Simulation summary

Sr2NiCuP2 (P-6m2) / HSE (remark: doubtful: it includes the strain energy of another functional's geometry) / ΔHf -0.91 eV/atom
WLuO₄ (P2/c) / r²SCAN / ΔHf -2.88 eV/atom
In₆Cu₃Co (P3m1) / r²SCAN / cell parameter a 4.477 Å / lattice parameter c 10.69 Å
Sn₂Pb₆Te₃SSe₄ (Cm) / GGA-PBEsol / mixing energy relative to Pb₃SnS₂Se₂ and Pb₃SnTe₂Se₂ in the R3̄m structure 8.555 meV/atom
TlBaO₆I (P312), neutral O interstitial, 27-atom host supercell / HSE / largest atomic shift in the host crystal 0.258 Å
ScOCl (Pmmn), two-dimensional crystal, N = 2 layers / LDA / IP 8.46 eV
Au₃RhHf₂ (P4mm), neutral Rh vacancy, 24-atom supercell, elemental reference states / MACE-MPA-0 (machine-learned potential) / formation enthalpy 2.01 eV
SrMg5P4 (P-3m1), (11-20) surface, 4.2 Å film / HLE16 / electron affinity χ 2.86 eV
OsZrAs (P31m), neutral Zr on the Os site, 27-atom host supercell / r²SCAN / DOS near EF (about ±0.4 eV) 0.451 states/eV per atom
Mo₄W₂TaTi₂ (C2/m) / r²SCAN / cell parameter a 13.47 Å / length of lattice vector b 3.163 Å / lattice parameter c 7.105 Å / ρ 11.88 g/cm³ / nearest-neighbor distance averaged over all atoms 2.688 Å / β (conventional cell) 108.4 °
MnAuCs₂Br₆ (I4/mmm), neutral Au on the Cs site, 30-atom host supercell / r²SCAN / net magnetic moment of the simulation cell (spin only) 12 μB / maximum atom-resolved spin moment 4.011 μB
AlNiIrY₂ (Imm2) / r²SCAN / DOS near EF (about ±0.4 eV) 0.687 states/eV per atom
MgZn2Ga2O6 (Cm) / HSE06@PBE / computed bandgap 3.03 eV
(010) AlZn₂Au₂ surface (Cmc2₁), 13.7-Å-thick slab / GGA-PBEsol / surface energy 1.25 J/m2
CdRb₂FCl₃ (Immm), Ba replacing Rb, 1 of 10 replaced / MACE-MPA-0 (machine-learned potential) / substitution energy -2.12 eV
InZnBa₂, film with its surfaces parallel to the (110) planes, around 14 Å in thickness / HSE03 / E_vac − EF 2.63 eV
α-MoNiO₄ (C2/m), W replacing Mo (site 1 of 2), 1 of 4 replaced / r2SCAN+rVV10 / computed largest gap near EF 2.271 eV / computed occupied-unoccupied gap 2.271 eV [measured: undoped MoNiO4 (C2/m): band gap = 2.0 eV]
Sn₂Se₃Te (Pmn2₁), two-dimensional crystal, 1-layer / rVV10 / ΔHf -0.12 eV/atom
Al₂Ga₃BAs₆ (P1), Pb replacing Al (site 1 of 2), 1 of 4 replaced / r2SCAN+rVV10 / substitution energy 2.35 eV
(110) Al₂NiPt surface (Fm3̄m), 10.5-Å-thick slab / GGA-PBEsol / E_vac − EF 4.83 eV
SnCo, film with its surfaces parallel to the (101̄0) planes, approx. thickness 10 Å, Pb instead of the outermost Sn / GGA-PBEsol / E_vac − EF 4.13 eV
In₃CuAg₁₂ (P4/mmm), neutral Ag vacancy (site 4 of 5), 32-atom host supercell / r²SCAN / DOS near EF (about ±0.4 eV) 0.302 states/eV per atom
NbTi₂Si₆ (C222), neutral interstitial H atom, 36-atom supercell, elemental reference states / HSE (remark: doubtful: it includes the strain energy of another functional's geometry) / formation enthalpy 0.19 eV
Sr2NiO3Cl, (100) film, about 8 Å thick, with Co for the outermost Ni / HSE / net spin moment 0.36 Bohr magnetons per atom
SrNiCu2 (R3m), (11-20) surface, 10.3 Å film / rVV10 (remark: doubtful: it includes the strain energy of another functional's geometry) / surface energy 1.13 J/m2
PtNiMn₂S₄O₁₆ (C2/m) / HSE / computed bandgap 3.07 eV
Ge₂SeTe, two-dimensional crystal / HSE12 (remark: doubtful) / electron affinity χ 3.34 eV
BaCo2P2O8 (P-3) / r²SCAN / maximum atom-resolved spin moment 2.540 μB
(112̄0) ScYRb₂S₄ surface (P3̄m1), 9.8-Å-thick slab / BEEF-vdW / electron affinity χ 2.55 eV
(112̄0) Zr₂N₂S surface (P3̄m1), 5.4-Å-thick slab / HSE03 / computed direct gap Eg,dir 1.499 eV
(110) Zn₄AgLa₅ surface (P4/mmm), 5.3-Å-thick slab / HSE (remark: doubtful: the cells may differ in a second way, such as a distortion that only some of them made, so their differences needn't come from the stated change) / E_vac − EF 2.80 eV
orthorhombic SnCd₂O₄, Ag replacing Cd, 1 of 8 replaced / GGA-PBEsol (remark: doubtful) / computed largest gap near EF 0.226 eV